{"compound": "freestanding (011)-oriented ZrO2 thin film 8 cation layers thick, cut from the ferroelectric orthorhombic Pca2_1 phase", "system": "polar axis: c, biaxial strain: +3%, adsorbates: none, face labels: by as-cut polarization", "method": "r2SCAN+rVV10", "remark": "not checked against measurements", "bulk in-plane stress parallel to the 5.43 Å cell axis at the film's strain (negative if compressive) [GPa]": 9.44, "tension-positive in-plane stress of the strain-matched bulk at right angles to the 5.43 Å cell edge [GPa]": 8.46, "magnitude of the in-plane shearing stress parallel to the cell's 5.43 Å side in a bulk crystal under identical strain [GPa]": 0.01}